| Crystal | Space group | Method | Result |
|---|---|---|---|
| Sr2Ni3CuAs4 | P-4m2 | r2SCAN meta-GGA | wavelength of the dip in reflectivity 480 nm; reflectance R(λ_dip) 22 % |
| Ca2Ni3PtAs4 | P-4m2 | r2SCAN meta-GGA | modulus of rigidity (G) 33.8 GPa; Young's modulus of elasticity 92.3 GPa; transverse contraction ratio 0.36; D_calc 7.41 g/cc; hydrostatic bulk modulus 112 GPa; elastic anisotropy (universal index) 0.31 |